Computed values

TbHI2 (space group R3m, rhombohedral) by DFT-HSE06 (remark: 4f levels left out) → calculated bandgap 3.77 eV
keatite (SiO2) (space group P43212, tetragonal) by the Bethe-Salpeter equation for an X-ray absorption spectrum (on r2SCAN's bands) (remark: at one of O's 3 sites) → BSE absorption cross-section at the first O K-edge peak 2.65 Mb
Ti3ON (space group R3c) by anisotropic Eliashberg theory in r2SCAN → anisotropic Migdal–Eliashberg critical temperature Tc (r²SCAN, SOC-corrected where applicable) 8.1 K
LaPd2O4 (space group I41/a), (211) surface by DFT-r2SCAN → surface energy σ 1.25 J/m2
LiI (space group P63/mmc, hexagonal) by r2SCAN+rVV10 → mass density 4.21 g/cm^3, E_compound − E_competing phases -936 meV per atom, E_coh per atom 2.90 eV/atom [lab value: LiI (Fm-3m): density = 4.08 g/cm³ (theoretical density), cohesive energy = 129.7 kcal/mol (298 K)]
In2Cd3Se6 (space group R3, rhombohedral) by MPB, on r2SCAN+rVV10 with the gap of HSE06 → short-wavelength limit of anomalous group-velocity dispersion in a waveguide 1039 nm
TiAs (space group P63/mmc, hexagonal) by DFT-r2SCAN → formation energy per atom -1.06 eV/atom
PbBa2TeO6 (space group C2/m, monoclinic) by DFT-HSE06 → static dielectric constant κ 27.4
InGeTe3 (space group P-31m, trigonal) by vdW-DF-cx → formation energy per atom -0.16 eV/atom
Zn4NaP3 (space group R-3m, rhombohedral) by DFT-HSE06 → volume per atom 18.8 Å³/atom
ordered ZnGe0.5Si0.5N2 (space group P21, monoclinic) by DFT-HSE06 → calculated bandgap 4.18 eV
defect chalcopyrite Ga2ZnSe4 (space group I-4, tetragonal) by DD-RSH-CAM with spin-orbit coupling → offset of the lowest direct gap above the band gap calculated with DD-RSH-CAM 0.00 eV